Relaxed structures from a DFT study of these cases:
- F on N's site with added H near the interface of Al2O3 on GaN(0001)
- F on N's site near the interface of Al2O3 on GaN(0001)

They can include metastable forms and reference structures, such as a clean host or a free molecule. Learned potentials proposed many of the starting structures, and made any amorphous part.

A periodic cell (Al52FGa75H5N74O79, charge +3), relaxed in r2SCAN:
286
Lattice="11.4785 0 0 -0.4415 11.47 0 -0.3313 -0.3754 23.6772" pbc="T T T"
N 7.855 5.499 0.044
N 0.789 10.099 0.034
N 8.733 2.462 0.104
N 2.528 4.005 0.06
N 10.94 4.789 0.1
N 6.535 0.177 0.222
N 0.332 1.695 0.179
N 4.75 6.264 0.168
N 6.958 8.555 0.154
N 3.902 9.373 0.179
N 1.68 7.069 0.281
N 10.031 7.838 0.295
N 9.149 10.895 0.281
Ga 5.156 1.487 0.648
Ga 2.156 2.196 0.668
Ga 10.466 3.012 0.737
Ga 7.349 3.738 0.652
Ga 4.311 4.465 0.725
Ga 1.212 5.217 0.735
Ga 2.541 10.636 0.715
Ga 8.294 0.738 0.83
Ga 9.569 6.004 0.776
Ga 6.558 6.751 0.755
Ga 3.508 7.586 0.767
Ga 0.315 8.384 0.786
Ga 5.67 9.838 0.8
Ga 10.956 11.35 0.774
Ga 8.672 9.096 0.868
N 5.182 1.442 2.656
N 2.107 2.208 2.66
N 10.501 2.977 2.707
N 7.396 3.729 2.67
N 4.305 4.492 2.714
N 1.223 5.255 2.733
N 9.613 6.018 2.746
N 6.529 6.787 2.736
N 2.533 10.628 2.699
N 10.949 11.381 2.731
N 8.285 0.695 2.767
N 3.449 7.571 2.76
N 0.342 8.342 2.771
N 8.717 9.096 2.805
N 5.645 9.859 2.752
Ga 1.671 7.048 3.07
Ga 6.508 0.192 3.341
Ga 3.431 0.946 3.312
Ga 0.35 1.705 3.331
Ga 8.724 2.484 3.344
Ga 5.646 3.209 3.306
Ga 2.556 3.967 3.326
Ga 7.841 5.491 3.333
Ga 4.774 6.261 3.325
Ga 3.869 9.387 3.333
Ga 10.926 4.746 3.352
Ga 10.036 7.802 3.356
Ga 6.949 8.573 3.379
Ga 0.792 10.136 3.371
Ga 9.173 10.892 3.376
N 6.518 0.182 5.301
N 3.423 0.938 5.285
N 0.349 1.708 5.304
N 8.738 2.466 5.312
N 5.647 3.219 5.283
N 2.55 3.988 5.308
N 10.942 4.756 5.323
N 7.863 5.504 5.301
N 4.758 6.278 5.318
N 10.045 7.802 5.323
N 6.946 8.58 5.338
N 3.849 9.375 5.303
N 0.78 10.121 5.33
N 9.181 10.879 5.337
F 1.69 7.048 5.373
Ga 5.188 1.44 5.929
Ga 7.411 3.725 5.942
Ga 4.33 4.473 5.912
Ga 6.572 6.78 5.926
Ga 5.647 9.893 5.947
Ga 11.366 -0.043 5.989
Ga 8.284 0.682 5.952
Ga 2.108 2.175 5.971
Ga 10.484 2.942 5.973
Ga 9.61 6.019 5.966
Ga 3.644 7.637 5.971
Ga 8.701 9.109 5.969
Ga 2.533 10.655 5.974
Ga 1.169 5.026 6.066
Ga 0.138 8.514 6.063
N 3.219 7.751 7.835
N -0.09 -0.084 7.94
N 8.289 0.661 7.904
N 5.17 1.404 7.877
N 2.088 2.226 7.93
N 10.521 2.955 7.931
N 7.425 3.727 7.898
N 4.333 4.437 7.856
N 9.651 6.021 7.91
N 6.615 6.79 7.876
N 0.282 8.35 7.939
N 8.737 9.091 7.916
N 5.612 9.861 7.893
N 2.49 10.68 7.913
N 1.229 5.268 7.956
H 3.823 7.18 8.415
Ga 5.676 3.127 8.513
Ga 6.963 8.62 8.542
Ga 6.522 0.183 8.561
Ga 3.407 0.962 8.598
Ga 0.343 1.673 8.647
Ga 8.748 2.43 8.554
Ga 2.584 3.972 8.588
Ga 10.9 4.728 8.616
Ga 7.942 5.485 8.579
Ga 5.171 5.903 8.636
Ga 1.54 7.075 8.6
Ga 10.009 7.796 8.623
Ga 3.837 9.501 8.57
Ga 0.769 10.125 8.648
Ga 9.185 10.88 8.591
N 5.637 3.247 10.424
N 4.8 6.295 10.414
N 6.488 0.242 10.495
N 3.397 0.926 10.539
N 8.746 2.444 10.481
N 2.601 3.977 10.52
N 7.824 5.526 10.524
N 1.689 7.031 10.538
N 6.982 8.661 10.458
N 3.848 9.378 10.474
N 9.216 10.882 10.528
N 0.345 1.633 10.628
N 10.88 4.74 10.563
N 10.063 7.751 10.552
N 0.795 10.019 10.586
Ga 1.223 5.216 11.035
Ga 7.402 3.705 11.069
Ga 4.369 4.512 11.129
Ga 6.542 6.873 11.124
Ga 3.484 7.592 11.083
Ga 8.769 9.116 11.126
Ga 5.633 9.924 11.087
Ga 8.279 0.662 11.195
Ga 5.151 1.506 11.182
Ga 2.118 2.201 11.231
Ga 10.476 2.92 11.174
Ga 2.528 10.616 11.234
Ga 9.544 6.019 11.318
Ga 0.328 8.246 11.288
Ga -0.519 11.274 11.329
H 8.296 0.591 12.724
O 1.109 5.048 12.848
O 4.784 1.954 12.931
O 7.321 3.36 12.876
O 4.805 4.789 12.92
O 6.603 7.399 12.859
O 3.906 7.499 12.859
O 9.082 8.968 12.936
O 5.318 10.013 12.882
O 1.834 2.467 13.046
O 10.396 3.015 13.088
O 9.041 6.132 13.144
O -0.248 10.718 13.107
O 2.548 10.83 13.09
O 0.231 7.853 13.16
Al 8.159 7.682 13.71
Al 5.612 3.301 13.767
Al 0.508 3.61 13.816
Al 5.305 8.408 13.831
Al 8.725 2.908 13.911
Al 4.049 6.076 13.923
Al 0.85 6.394 13.969
Al 4.147 10.922 13.964
Al 10.572 9.214 14.107
Al 1.134 11.132 14.338
Al 2.844 2.397 14.532
O 8.665 1.328 14.748
O -0.273 5.228 14.835
O 2.454 6.205 14.752
Al 9.352 5.737 14.936
O 6.968 8.645 14.866
O 5.551 0.491 15.009
O 4.127 3.599 14.984
O 4.248 9.438 14.976
O 5.091 6.882 15.06
O 9.643 7.632 15.104
O 3.073 0.725 15.19
O 0.437 0.777 15.219
O 6.671 2.984 15.224
O 8.979 4.028 15.196
O 0.703 9.597 15.229
O 9.445 10.262 15.235
Al 10.157 0.52 15.395
O 1.374 3.145 15.357
Al 7.04 1.179 15.602
O 7.539 5.964 15.653
Al 7.961 9.662 15.962
Al 6.507 7.337 16.143
Al 7.457 4.24 16.291
Al 4.517 0.855 16.505
Al 2.452 6.524 16.497
Al -0.122 5.125 16.645
O 7.258 11.115 16.577
Al 0.632 2.018 16.658
Al 4.327 3.973 16.72
Al 4.086 9.186 16.671
O 10.325 1.526 16.833
O 0.746 6.617 16.803
O 2.623 8.233 16.856
Al 0.966 9.029 16.884
O 9.751 5.838 16.969
Al 9.607 7.62 17.04
O 7.963 8.285 17.095
O 6.15 1.466 17.212
O 3.799 2.374 17.262
O 5.905 4.545 17.349
O 3.199 5.217 17.412
O 5.332 8.071 17.358
O 10.747 8.915 17.438
O 0.078 3.631 17.525
O 3.988 10.775 17.47
O 8.49 3.845 17.78
Al 9.507 2.465 18.046
Al 7.127 0.381 18.094
O 1.519 1.427 18.142
O 1.543 9.845 18.463
Al 9.052 5.373 18.711
O 8.478 1.19 18.777
Al 3.27 2.317 18.948
O 9.685 7.218 19.014
Al 5.066 7.686 19.068
Al 10.272 9.337 19.111
Al 1.534 -0.023 19.194
Al 5.878 4.643 19.175
O 5.902 10.8 19.264
O -0.631 11.048 19.295
Al 0.308 3.478 19.385
O 2.14 3.684 19.398
Al 2.913 5.335 19.373
O 4.634 6.018 19.423
O 1.643 6.65 19.433
O 8.684 10.135 19.384
Al 4.092 10.662 19.368
O 10.547 2.22 19.49
O 10.682 4.96 19.506
O 3.742 8.82 19.451
O 3.389 0.606 19.606
Al 1.933 8.454 19.645
Al 9.862 0.518 19.687
O 4.802 3.273 19.654
O 7.512 5.218 19.705
Al -0.213 6.683 19.836
O 6.493 8.098 19.946
Al 7.11 9.692 19.869
O 0.099 8.522 20.086
O 1.575 -0.282 21.135
O 6.716 2.069 21.348
O 0.522 3.607 21.32
O 3.022 5.166 21.31
O 3.978 10.632 21.334
O 9.328 0.643 21.421
Al 5.23 2.936 21.518
O 5.792 4.764 21.543
O 2.026 8.639 21.477
O 3.412 2.289 21.559
O 8.938 3.861 21.578
Al 7.585 5.133 21.628
O 10.791 6.339 21.582
O 7.231 9.762 21.645
Al 3.161 0.463 21.655
O 8.012 6.918 21.735
Al 0.465 9.594 21.745
Al 2.232 3.644 21.82
O 4.827 7.643 21.756
O 10.022 9.269 21.76
Al 8.335 2.134 21.884
Al 10.59 4.526 21.865
Al 6.625 8.071 21.878
Al 4.474 5.897 21.966
Al 3.659 9.006 21.982
Al 9.615 7.536 22.135
Al 8.757 10.485 22.13
H -0.022 1.298 22.834
H 6.239 -0.226 22.877
H 1.346 6.727 22.934
N 3.088 0.515 23.646
N 5.258 2.866 23.656

A periodic cell (Al52FGa75H5N74O79, charge +3), relaxed in r2SCAN:
286
Lattice="11.4785 0 0 -0.4415 11.47 0 -0.3313 -0.3754 23.6772" pbc="T T T"
N 2.533 4 0.037
N 7.856 5.496 0.038
N 0.8 10.109 0.049
N 8.73 2.458 0.098
N 10.935 4.785 0.07
N 6.536 0.175 0.214
N 0.334 1.701 0.162
N 4.755 6.259 0.156
N 6.963 8.553 0.151
N 3.91 9.371 0.162
N 1.679 7.069 0.329
N 10.048 7.84 0.328
N 9.145 10.896 0.271
Ga 5.162 1.489 0.64
Ga 7.346 3.735 0.649
Ga 2.162 2.193 0.655
Ga 10.459 3.013 0.723
Ga 4.311 4.46 0.715
Ga 1.202 5.182 0.713
Ga 0.327 8.399 0.727
Ga 2.568 10.642 0.696
Ga 10.944 11.368 0.749
Ga 8.29 0.739 0.827
Ga 9.569 5.984 0.767
Ga 6.562 6.746 0.751
Ga 3.535 7.589 0.758
Ga 5.675 9.837 0.794
Ga 8.667 9.104 0.868
N 5.192 1.443 2.646
N 2.109 2.185 2.649
N 10.487 2.977 2.694
N 7.389 3.72 2.663
N 4.301 4.485 2.699
N 1.213 5.19 2.707
N 9.597 5.987 2.735
N 6.535 6.784 2.724
N 3.473 7.564 2.741
N 5.64 9.857 2.744
N 2.566 10.633 2.681
N 10.924 11.406 2.707
N 8.283 0.687 2.762
N 8.709 9.096 2.801
N 0.351 8.261 2.876
Ga 1.756 6.925 3.039
Ga 6.507 0.188 3.349
Ga 3.46 0.96 3.321
Ga 0.339 1.737 3.333
Ga 8.713 2.478 3.349
Ga 5.643 3.209 3.315
Ga 2.567 3.934 3.333
Ga 7.822 5.472 3.345
Ga 4.792 6.245 3.334
Ga 10.914 4.732 3.366
Ga 9.933 7.749 3.372
Ga 6.933 8.569 3.387
Ga 3.88 9.371 3.352
Ga 0.839 10.339 3.364
Ga 9.159 10.89 3.39
H 0.497 8.482 3.868
N 6.513 0.182 5.301
N 3.421 0.919 5.284
N 0.345 1.699 5.297
N 8.73 2.464 5.309
N 5.635 3.22 5.281
N 2.543 3.974 5.299
N 10.933 4.75 5.323
N 7.853 5.506 5.301
N 4.757 6.272 5.292
F 1.678 7.018 5.293
N 10.048 7.795 5.325
N 6.946 8.579 5.333
N 3.854 9.357 5.303
N 0.78 10.098 5.302
N 9.179 10.876 5.336
Ga 4.322 4.48 5.94
Ga 11.358 -0.046 6.001
Ga 8.277 0.683 5.966
Ga 5.187 1.446 5.95
Ga 2.109 2.162 5.98
Ga 10.475 2.936 5.985
Ga 7.398 3.726 5.956
Ga 9.595 6.006 5.993
Ga 6.558 6.779 5.957
Ga 3.654 7.622 6.018
Ga 8.694 9.106 5.983
Ga 5.65 9.892 5.964
Ga 2.55 10.631 5.993
Ga 1.165 5.013 6.072
Ga 0.125 8.508 6.123
N -0.077 -0.104 7.939
N 8.29 0.661 7.908
N 5.169 1.442 7.886
N 2.091 2.195 7.927
N 10.516 2.948 7.932
N 7.412 3.732 7.897
N 4.31 4.504 7.867
N 9.601 6.015 7.922
N 6.535 6.807 7.888
N 3.417 7.565 7.887
N 8.761 9.083 7.918
N 5.623 9.874 7.897
N 2.522 10.621 7.919
N 1.212 5.253 7.952
N 0.336 8.313 7.963
Ga 5.637 3.221 8.517
Ga 4.777 6.277 8.516
Ga 6.968 8.611 8.535
Ga 6.509 0.201 8.568
Ga 3.424 0.93 8.598
Ga 0.342 1.666 8.648
Ga 8.73 2.442 8.557
Ga 2.587 3.958 8.573
Ga 10.877 4.735 8.617
Ga 7.83 5.514 8.58
Ga 1.676 7.046 8.589
Ga 10.027 7.772 8.634
Ga 3.861 9.376 8.566
Ga 9.186 10.876 8.599
Ga 0.792 10.107 8.663
N 5.629 3.248 10.43
N 4.778 6.318 10.416
N 6.484 0.249 10.501
N 3.396 0.918 10.536
N 8.741 2.446 10.482
N 2.6 3.973 10.506
N 7.811 5.529 10.527
N 1.695 7.026 10.542
N 6.985 8.664 10.452
N 3.849 9.372 10.481
N 9.217 10.883 10.531
N 0.341 1.63 10.623
N 10.874 4.739 10.561
N 10.062 7.749 10.555
N 0.796 10.016 10.593
Ga 1.224 5.212 11.021
Ga 7.391 3.711 11.063
Ga 4.381 4.55 11.086
Ga 6.51 6.867 11.096
Ga 3.489 7.587 11.102
Ga 8.765 9.113 11.122
Ga 5.632 9.925 11.078
Ga 8.275 0.666 11.195
Ga 5.143 1.516 11.18
Ga 2.12 2.203 11.212
Ga 10.472 2.92 11.168
Ga 2.536 10.608 11.233
Ga 9.529 6.014 11.305
Ga 0.335 8.232 11.276
Ga -0.517 11.271 11.333
H 8.307 0.591 12.724
O 1.105 5.038 12.838
O 6.591 7.399 12.846
O 4.768 1.944 12.945
O 7.321 3.352 12.873
O 4.802 4.785 12.908
O 3.897 7.517 12.888
O 9.082 8.968 12.936
O 5.327 10.02 12.878
O 1.834 2.454 13.03
O 10.4 3.012 13.087
O 9.038 6.132 13.141
O -0.246 10.72 13.115
O 2.551 10.825 13.093
O 0.231 7.848 13.153
Al 8.148 7.679 13.689
Al 5.611 3.304 13.753
Al 0.521 3.598 13.8
Al 5.303 8.412 13.82
Al 8.729 2.91 13.906
Al 4.062 6.073 13.912
Al 0.86 6.391 13.95
Al 4.157 10.93 13.954
Al 10.575 9.21 14.099
Al 1.141 11.115 14.345
Al 2.866 2.385 14.496
O 2.461 6.187 14.741
O 8.672 1.334 14.754
O -0.264 5.243 14.839
Al 9.361 5.74 14.92
O 6.97 8.639 14.861
O 5.56 0.492 15.01
O 4.13 3.595 14.981
O 4.263 9.447 14.974
O 5.088 6.872 15.075
O 9.64 7.629 15.106
O 3.085 0.724 15.191
O 0.454 0.762 15.24
O 6.671 2.989 15.222
O 8.979 4.035 15.191
O 0.707 9.571 15.227
O 9.452 10.267 15.237
O 1.39 3.138 15.338
Al 10.171 0.527 15.395
Al 7.045 1.187 15.596
O 7.552 5.97 15.675
Al 7.963 9.665 15.947
Al 6.508 7.339 16.14
Al 7.458 4.245 16.284
Al 4.521 0.858 16.496
Al 2.486 6.531 16.473
Al 0.651 2.039 16.648
Al -0.093 5.167 16.64
O 7.257 11.112 16.571
Al 4.325 3.97 16.71
Al 4.105 9.196 16.663
O 10.338 1.573 16.815
O 0.767 6.685 16.774
O 2.661 8.228 16.859
Al 0.964 8.946 16.866
O 9.776 5.844 16.994
Al 9.594 7.623 17.023
O 7.962 8.302 17.1
O 6.155 1.47 17.211
O 3.804 2.375 17.266
O 5.901 4.546 17.346
O 3.19 5.215 17.412
O 5.345 8.082 17.364
O 10.741 8.901 17.436
O 0.139 3.682 17.529
O 3.998 10.779 17.474
O 8.489 3.852 17.782
Al 9.485 2.458 18.04
Al 7.122 0.371 18.083
O 1.52 1.444 18.152
O 1.54 9.821 18.452
Al 9.057 5.376 18.716
O 8.481 1.171 18.767
Al 3.274 2.313 18.947
O 9.683 7.213 19.04
Al 5.071 7.684 19.065
Al 10.28 9.336 19.096
Al 1.542 -0.033 19.166
Al 5.88 4.64 19.164
O 5.91 10.79 19.262
O -0.625 11.05 19.278
Al 0.318 3.471 19.372
O 2.154 3.682 19.425
Al 2.91 5.34 19.362
O 4.633 6.016 19.424
O 1.63 6.649 19.428
O 8.701 10.129 19.415
Al 4.1 10.659 19.362
O 10.541 2.226 19.471
O 3.747 8.816 19.472
O 3.388 0.596 19.601
O 10.671 4.948 19.563
Al 1.933 8.451 19.639
Al 9.871 0.518 19.681
O 4.812 3.267 19.654
O 7.51 5.222 19.706
Al -0.219 6.688 19.852
O 6.5 8.086 19.948
Al 7.117 9.681 19.862
O 0.096 8.531 20.095
O 1.576 -0.288 21.131
O 6.716 2.05 21.345
O 0.522 3.58 21.317
O 3.015 5.178 21.309
O 3.984 10.633 21.331
O 9.339 0.646 21.418
Al 5.235 2.929 21.509
O 5.794 4.757 21.543
O 2.024 8.63 21.481
Al 3.165 0.461 21.638
O 3.42 2.283 21.55
O 8.928 3.854 21.572
Al 7.583 5.128 21.621
O 10.811 6.352 21.607
O 7.231 9.758 21.642
O 8.023 6.915 21.749
Al 0.467 9.593 21.726
Al 2.237 3.639 21.786
Al 10.588 4.522 21.814
O 4.835 7.638 21.757
O 10.032 9.266 21.79
Al 8.333 2.129 21.878
Al 6.63 8.067 21.874
Al 4.477 5.893 21.953
Al 3.667 9.001 21.958
Al 9.62 7.535 22.148
Al 8.755 10.485 22.115
H -0.019 1.317 22.817
H 6.241 -0.228 22.869
H 1.338 6.727 22.98
N 3.094 0.517 23.634
N 5.26 2.864 23.647

A periodic cell (Al52FGa75H5N74O79, charge +3), relaxed in r2SCAN:
286
Lattice="11.4785 0 0 -0.4415 11.47 0 -0.3313 -0.3754 23.6772" pbc="T T T"
N 2.537 3.991 0.046
N 7.854 5.485 0.03
N 0.802 10.095 0.021
N 8.737 2.45 0.101
N 10.952 4.766 0.069
N 6.54 0.168 0.223
N 0.342 1.677 0.172
N 4.764 6.252 0.16
N 1.7 7.049 0.249
N 6.968 8.548 0.157
N 3.913 9.364 0.171
N 10.043 7.821 0.3
N 9.154 10.884 0.282
Ga 5.16 1.479 0.644
Ga 7.35 3.726 0.645
Ga 2.164 2.185 0.661
Ga 10.476 2.995 0.721
Ga 4.317 4.455 0.716
Ga 1.218 5.201 0.712
Ga 9.575 5.966 0.736
Ga 6.567 6.742 0.75
Ga 0.349 8.37 0.741
Ga 2.553 10.628 0.707
Ga 8.298 0.729 0.827
Ga 3.522 7.574 0.752
Ga 5.676 9.829 0.798
Ga 10.965 11.336 0.767
Ga 8.682 9.086 0.863
N 5.185 1.437 2.654
N 2.112 2.196 2.655
N 10.507 2.952 2.693
N 7.395 3.722 2.665
N 4.309 4.488 2.701
N 1.228 5.24 2.716
N 9.62 5.965 2.701
N 6.543 6.788 2.734
N 3.467 7.56 2.742
N 0.388 8.331 2.721
N 2.543 10.618 2.694
N 10.953 11.362 2.73
N 8.289 0.681 2.769
N 8.752 9.066 2.82
N 5.656 9.852 2.756
Ga 1.698 7.026 3.054
Ga 10.102 7.741 3.205
Ga 6.506 0.191 3.341
Ga 3.436 0.936 3.313
Ga 0.357 1.688 3.327
Ga 8.726 2.481 3.331
Ga 5.643 3.207 3.307
Ga 2.564 3.957 3.32
Ga 10.94 4.713 3.338
Ga 7.845 5.484 3.326
Ga 4.786 6.254 3.325
Ga 3.874 9.37 3.326
Ga 6.966 8.569 3.374
Ga 0.803 10.121 3.358
Ga 9.179 10.879 3.365
N 10.221 7.597 5.204
N 6.505 0.196 5.305
N 3.419 0.924 5.285
N 0.352 1.685 5.301
N 8.73 2.503 5.301
N 5.635 3.23 5.28
N 2.552 3.981 5.296
N 10.958 4.697 5.31
N 7.858 5.524 5.295
N 4.768 6.287 5.295
H 9.335 8.087 5.272
N 6.935 8.61 5.347
N 3.828 9.359 5.295
N 0.765 10.106 5.32
N 9.169 10.94 5.338
F 1.638 7.061 5.352
Ga 5.17 1.462 5.947
Ga 7.386 3.747 5.949
Ga 4.324 4.492 5.934
Ga 11.379 -0.05 6.009
Ga 8.246 0.77 5.962
Ga 2.111 2.167 5.972
Ga 10.491 2.911 5.981
Ga 9.617 5.897 5.987
Ga 6.564 6.789 5.966
Ga 3.651 7.625 6.019
Ga 5.571 9.922 5.959
Ga 2.524 10.643 5.983
Ga 1.172 4.999 6.074
Ga 0.193 8.489 6.071
Ga 8.398 9.465 6.182
N 8.281 0.67 7.909
N 5.162 1.45 7.886
N 2.087 2.201 7.925
N 10.51 2.948 7.933
N 7.406 3.742 7.894
N 4.306 4.511 7.865
N 9.597 6.014 7.91
N 6.53 6.816 7.897
N 3.41 7.57 7.888
N 0.323 8.311 7.935
N 5.612 9.881 7.898
N 2.511 10.626 7.917
N -0.086 -0.097 7.952
N 1.206 5.254 7.953
N 8.734 9.116 7.978
Ga 5.63 3.227 8.518
Ga 4.766 6.279 8.52
Ga 6.495 0.212 8.575
Ga 3.416 0.933 8.596
Ga 8.725 2.458 8.563
Ga 2.585 3.962 8.573
Ga 10.876 4.734 8.621
Ga 7.825 5.52 8.585
Ga 1.665 7.049 8.585
Ga 10.035 7.77 8.616
Ga 6.923 8.604 8.582
Ga 3.843 9.381 8.57
Ga 0.344 1.674 8.653
Ga 0.781 10.103 8.656
Ga 9.194 10.927 8.654
N 5.624 3.252 10.431
N 4.771 6.321 10.419
N 6.474 0.253 10.505
N 3.388 0.92 10.535
N 8.734 2.451 10.485
N 2.595 3.976 10.506
N 7.804 5.536 10.529
N 1.686 7.03 10.538
N 10.05 7.756 10.539
N 6.968 8.669 10.48
N 3.839 9.375 10.482
N 0.336 1.634 10.627
N 10.867 4.744 10.563
N 0.784 10.016 10.588
N 9.205 10.896 10.566
Ga 1.219 5.215 11.022
Ga 7.384 3.717 11.068
Ga 4.374 4.552 11.091
Ga 6.498 6.862 11.115
Ga 3.48 7.59 11.106
Ga 8.757 9.115 11.132
Ga 5.614 9.934 11.096
Ga 8.256 0.679 11.215
Ga 5.131 1.522 11.184
Ga 2.116 2.207 11.213
Ga 10.467 2.924 11.174
Ga 2.525 10.61 11.231
Ga 9.524 6.021 11.308
Ga 0.325 8.234 11.275
Ga -0.517 11.276 11.345
H 8.269 0.607 12.742
O 1.105 5.036 12.837
O 4.756 1.951 12.947
O 7.317 3.354 12.874
O 4.801 4.789 12.909
O 6.585 7.396 12.859
O 3.891 7.519 12.889
O 9.077 8.959 12.939
O 5.312 10.027 12.891
O 1.833 2.452 13.028
O 10.398 3.01 13.089
O 9.037 6.131 13.141
O 0.224 7.84 13.147
O -0.252 10.712 13.117
O 2.539 10.818 13.088
Al 8.143 7.674 13.702
Al 5.609 3.306 13.759
Al 0.522 3.596 13.805
Al 5.294 8.418 13.833
Al 8.724 2.908 13.911
Al 4.058 6.076 13.916
Al 0.858 6.387 13.952
Al 4.135 10.939 13.973
Al 10.568 9.199 14.108
Al 1.136 11.105 14.344
Al 2.874 2.377 14.491
O 2.458 6.186 14.742
O 8.677 1.33 14.755
O -0.261 5.234 14.838
Al 9.363 5.739 14.928
O 6.965 8.643 14.866
O 5.567 0.493 15.012
O 4.134 3.593 14.98
O 4.251 9.45 14.983
O 5.084 6.877 15.077
O 9.641 7.629 15.105
O 3.1 0.707 15.175
O 0.458 0.754 15.24
O 6.678 2.985 15.219
O 8.981 4.034 15.19
O 0.703 9.562 15.225
O 9.449 10.262 15.237
O 1.398 3.125 15.336
Al 10.173 0.52 15.399
Al 7.052 1.183 15.602
O 7.547 5.969 15.663
Al 7.963 9.661 15.956
Al 6.506 7.337 16.143
Al 7.459 4.242 16.284
Al 4.532 0.855 16.503
Al 2.48 6.526 16.477
Al 0.655 2.03 16.649
Al -0.096 5.157 16.642
O 7.263 11.112 16.577
Al 4.326 3.967 16.711
Al 4.1 9.192 16.674
O 10.341 1.56 16.818
O 0.762 6.673 16.779
O 2.654 8.225 16.859
Al 0.962 8.953 16.871
O 9.77 5.838 16.978
Al 9.596 7.617 17.037
O 7.961 8.291 17.099
O 6.163 1.47 17.215
O 3.806 2.368 17.26
O 5.905 4.542 17.344
O 3.194 5.211 17.408
O 5.344 8.077 17.365
O 10.739 8.903 17.437
O 0.137 3.666 17.519
O 4.003 10.778 17.477
O 8.494 3.845 17.776
Al 9.494 2.456 18.041
Al 7.129 0.372 18.091
O 1.526 1.434 18.148
O 1.541 9.82 18.45
Al 9.06 5.367 18.711
O 8.485 1.175 18.774
Al 3.278 2.307 18.945
O 9.684 7.203 19.024
Al 5.073 7.681 19.068
Al 10.284 9.339 19.102
Al 1.547 -0.036 19.174
Al 5.881 4.634 19.166
O 5.914 10.792 19.267
O -0.621 11.049 19.282
Al 0.326 3.467 19.368
O 2.159 3.678 19.409
Al 2.915 5.334 19.365
O 4.638 6.012 19.42
O 1.638 6.643 19.426
O 8.699 10.129 19.4
Al 4.105 10.656 19.369
O 10.55 2.221 19.472
O 10.682 4.944 19.531
O 3.75 8.815 19.46
O 3.395 0.594 19.601
O 4.815 3.259 19.65
Al 1.937 8.447 19.638
Al 9.875 0.516 19.685
O 7.515 5.212 19.701
Al -0.214 6.679 19.841
O 6.501 8.089 19.948
Al 7.121 9.682 19.868
O 0.099 8.519 20.088
O 1.582 -0.292 21.125
O 6.721 2.047 21.346
O 0.532 3.581 21.308
O 3.024 5.166 21.308
O 3.988 10.627 21.334
O 9.343 0.638 21.421
Al 5.237 2.922 21.508
O 5.796 4.75 21.535
O 2.033 8.629 21.472
Al 3.167 0.454 21.646
O 3.423 2.278 21.552
O 8.936 3.847 21.569
Al 7.586 5.122 21.616
O 10.8 6.334 21.586
O 7.237 9.754 21.647
O 8.018 6.908 21.737
Al 0.473 9.588 21.733
Al 2.241 3.633 21.8
Al 10.596 4.51 21.823
O 4.837 7.633 21.757
O 10.028 9.26 21.77
Al 8.338 2.123 21.88
Al 6.633 8.064 21.875
Al 4.482 5.887 21.957
Al 3.667 8.998 21.97
Al 9.62 7.527 22.134
Al 8.764 10.477 22.125
H -0.009 1.279 22.826
H 6.243 -0.235 22.877
H 1.379 6.696 22.903
N 3.095 0.506 23.64
N 5.263 2.854 23.65
